1. GaTi4GeN2 in P-6m2: v2-sregTM near-Fermi-level density of states (DOS, window half-width ≈ 0.4 eV) 0.487 states/eV per atom
2. AlInBSb3 in Imm2: PET-MAD-S 1.6 (machine-learned potential) formation energy from the elements 0.1 eV/atom
3. AlCo2Ir, (110) thin film, roughly 7 Å in thickness, outermost Al sites occupied by Cu: PBEsol+DMFT calculated E_gap 0.0 eV
4. Hf3NiSi3 in C2/m, Ge substituting for Si (next to 7 Hf, 1 Ni and 1 Si), 1 in 18: r2SCAN unit-cell edge length a 9.736 Å, cell length b 3.808 Å, lattice constant c 12.80 Å, ⟨dNN⟩ (dopant site, 9-fold coordination) 2.702 Å, relative change in mean atomic volume 0.312 %
5. InTlBr3 in R3, Ga atom occupying a Tl lattice site (site 1 of 2), substitution level 1/6: OFR2 energy of substitution 1.0 eV
6. (0 1 0)-oriented ordered In0.5Al0.5P0.5Sb0.5 surface in Cc, 12.7 Å thick: TASK IP 5.2 eV
7. Al2GaBAs4 in R3m, neutral Al vacancy (site 1 of 2), supercell of 32 atoms: SOGGA (remark: doubtful: the moment doesn't fit the electron count, so bands are partly filled on this k-mesh) total magnetization of the cell 0.832 μB, maximum site-projected spin moment 0.216 μB
8. RhZrGe in Pnma: PBEsol cell volume per atom 16 Å3/atom
9. AgCu2Zn3 in P4/mmm: HSE06 near-Fermi-level density of states (DOS, window half-width ≈ 0.4 eV) 0.188 states/eV per atom
10. Ru2Y2BSi2 in C2/m, Cl atom occupying a B lattice site, substitution level 1/4: HSE06 near-Fermi-level density of states (DOS, window half-width ≈ 0.4 eV) 0.340 states/eV per atom
11. CoLaC2 in Cc: r2SCAN formation energy from the elements -0.4 eV/atom
12. Pd3Co5 in P3m1: PBEsol formation energy from the elements 0.1 eV/atom
13. (1 0 1)-oriented Bi2RhCa surface in P4/nmm, 8.2 Å thick: HSE06 (remark: doubtful: it includes the strain energy of another functional's geometry) specific surface energy 0.4 J m-2
14. (1 1 0)-oriented ordered HgS0.5Se0.5 surface in I-42d, 12.7 Å thick: r2SCAN+rVV10 specific surface energy 0.3 J m-2
15. WTi2VO8 in Cmmm: r2SCAN (remark: not the ground state) cell volume per atom 11 Å3/atom
16. iron dititanate in P-1, N atom occupying an O lattice site (next to 2 Fe and 2 Ti), substitution level 1/20: BEEF-vdW calculated largest energy gap near the Fermi level 0.274 eV, calculated electronic gap between occupied and empty levels 0.000 eV
17. α-yttrium dicarbide, Nb atom occupying an Y lattice site, substitution level 1/8: MACE-MPA-0 (machine-learned potential) energy of substitution 2.3 eV
18. SiO2 in P1, neutral B interstitial, 24-atom cell, Si-rich: PET-OMat-S (machine-learned potential) energy of formation 3.4 eV
19. Cu2Au2Ni3CoN2 in Fmmm: LDA (remark: doubtful: it includes the strain energy of another functional's geometry) formation energy from the elements -0.2 eV/atom
20. Cu2Y3GdO8 in Amm2: r2SCAN net magnetization 0.5 Bohr magnetons per atom
21. ordered Mg0.5Zn0.5Pd in P4/mmm, neutral Pd-on-Mg antisite defect, 32-atom cell, chemical potentials of the pure elements: r2SCAN energy of formation 0.5 eV
22. (11-20)-oriented BeRb4P2 surface in R-3m, 11.5 Å thick: PBEsol calculated lowest direct bandgap 0.599 eV
23. MAX-phase GaTi2C, Si atom occupying a C lattice site, with 12.5% silicon: r2SCAN unit-cell edge length a 3.117 Å, lattice constant c 13.38 Å, ⟨dNN⟩ (dopant site, 6-fold coordination) 2.314 Å, relative change in mean atomic volume 3.480 %
24. SnGa2Mg3O8 in Cm, neutral O vacancy (site 2 of 8), supercell of 28 atoms: DD-r2SCANH calculated largest energy gap near the Fermi level 3.203 eV, calculated electronic gap between occupied and empty levels 3.203 eV